Crystal & Space group & Case & Theory & Remark & Volume [Å³/atom] \\
\hline
InGa$_{4}$P$_{4}$Sb & R3m & - & GGA-PBEsol & - & 22.7 \\
Mn3Co4Ga & I41/amd & - & GGA-PBEsol & - & 11.1 \\
Zn$_{3}$Sn$_{2}$Se$_{2}$Te$_{3}$ & C2/m & - & HISS & doubtful: it relaxed to a cell whose proportions differ from the given one's by over 8% & 26.4 \\
Co2Si3Ge & Pn-3m & - & MACE-MPA-0 (machine-learned potential) & - & 13.5 \\
ZrIrGa5 & P4/mmm & +1% biaxial strain in the (001) plane & GGA-PBEsol & - & 17.0 \\
BaGeBr$_{6}$ & Fm-3m & - & GGA-PBEsol & - & 43.9 \\
MnCoZn6 & Fm-3m & - & r²SCAN & - & 13.3 \\
ZrSnS2Se2 & P3m1 & +2.4% biaxial strain in the (0001) plane & rev-vdW-DF2 & - & 25.0 \\
Mg$_{2}$Pt$_{4}$AlGa$_{3}$ & Fmm2 & - & PET-OMAD-S (machine-learned potential) & - & 16.6 \\
Pt$_{2}$NbGe$_{2}$ & I4/mmm & - & GGA-PBEsol & - & 16.4 \\
Pb$_{2}$S$_{3}$ & R-3 & - & r2SCAN+rVV10 & - & 26.8 \\
Fe$_{2}$Pd$_{8}$Ru & C2/m & - & r²SCAN & - & 14.6 \\